Computed values

Formula	System	Functional	Remark	Binding energy E_b of the zirconium 3d5/2 level with respect to the vacuum level of the surface without adsorbates (calibrated to one measured line) [eV]
OH-terminated m-ZrO2(-111) (4.5 bridging OH nm⁻²)	surface Zr atom (bonded to 6 O, and to S of the adsorbate; 1.6 Å below the adsorbate-free surface's top heavy atom) beside intact adsorbed HexSH, coverage 0.75 per nm²	r²SCAN ΔSCF on r²SCAN+rVV10 geometries	its lab check passed, but had no case like this; its calibration, in a metal, may not carry over; at best metastable, as a reacted form is lower; less sure for a transition metal in a compound	185.82
α-Al2O3 (0001) (hydroxylated, bridging OH: 15.3 nm⁻²)	Zr atom (bonded to 4 O, and to 3 O of the surface) of intact adsorbed Zr(OMe)4, coverage 0.73 per nm²	r²SCAN ΔSCF on r²SCAN+rVV10 geometries	its lab check passed, but had no case like this; its calibration, in a metal, may not carry over; less sure for a transition metal in a compound	185.50
SiO2(101) (α-cristobalite, OSiMe3: 2.4 nm⁻², OH: 2.4 nm⁻²)	Zr atom (in a molecule with no bond to the surface; bonded to 4 N) of intact adsorbed Zr(NEtMe)4, coverage 0.61 per nm²	r²SCAN ΔSCF on r²SCAN+rVV10 geometries	its lab check passed, but had no case like this; one of several forms of this termination; its calibration, in a metal, may not carry over; less sure for a transition metal in a compound	184.55
bare β-Si3N4(0001)	Zr atom (bonded to 4 N, and to 3 N of the surface) of intact adsorbed Zr(NMe2)4, coverage 0.67 per nm²	HSE06 ΔSCF on r²SCAN+rVV10 geometries	its lab check passed, but had no case like this; the surface is metastable, as it has a lower form; partly dissociated, with a bond stretched by over 18%; its calibration, in a metal, may not carry over; less sure for a transition metal in a compound	187.13
bare Ge(100), with buckled dimers (p(2×2))	Zr atom (in C9H17N2Zr; bonded to 2 N and 5 C, and to Ge of the surface) of the adsorbed product of the step ZrCp(NMe2)3 → Zr(C5H5)(NMe2)2* + NMe2*, coverage 0.78 per nm²	PBEsol ΔSCF on r²SCAN+rVV10 geometries	its lab check passed, but had no case like this; its calibration, in a metal, may not carry over; the product may have lower forms; less sure, as electrons probably drifted into a level that the hole pulls down; less sure for a transition metal in a compound	185.22